| crystal | symmetry | case | functional | result |
|---|---|---|---|---|
| Li3Mg3Ag2 | Amm2 | - | PBEsol | a 4.808 Å; cell parameter along the b axis 5.897 Å; lattice constant c 10.17 Å; density 3.565 g/cm^3; mean nearest-neighbour (NN) spacing 2.854 Å; shortest Mg–neighbor distance in the first coordination shell 2.811 Å |
| Ru$_2$PtNi | #47 | - | r2SCAN | a 2.666 Å; cell parameter along the b axis 3.791 Å; lattice constant c 5.278 Å; density 14.19 g/cm^3; mean nearest-neighbour (NN) spacing 2.528 Å |
| PbAl$_2$HfO$_6$ | #121 | P = 10 GPa | PBE | a 5.171 Å; lattice constant c 7.541 Å; density 8.821 g/cm^3; mean nearest-neighbour (NN) spacing 1.982 Å; Hf-site bond length averaged over the 4 nearest neighbours 2.100 Å |
| VReS2Te2 | P-6m2 | +3% biaxial strain in the (0001) plane | PBE+D3(BJ) | a 3.359 Å; lattice constant c 12.04 Å; density 7.857 g/cm^3; mean nearest-neighbour (NN) spacing 2.550 Å; shortest V–neighbor distance in the first coordination shell 2.393 Å; longest center-to-vertex distance in the V coordination polyhedron 2.393 Å |